First-principles data

formula; system; theory; remark; E(+2/+1) − E_V, with E_V of amorphous InGaZn4O7 [eV]
an O vacancy near the interface of amorphous HfO2 on amorphous InGaZn4O7; 6.7 Å into the amorphous InGaZn4O7 from interface 1; HSE06; "one site in one model; one charge is only metastable; a lower structure may be missing; this method missed its lab check"; 4.13
oxygen vacancy near the a-Al2O3/a-InGaZn4O7 interface; z = 3.0 Å into a-Al2O3 (z = 0 at interface 1), bonding neighbors: 3 Al; r2SCAN; "one site in one model; one charge is only metastable; the defect moves or rebonds away from this site; includes a wider rearrangement of the stack; not converged with the cell's size; a lower structure may be missing; the same calculation in HSE06 missed its lab check"; 3.89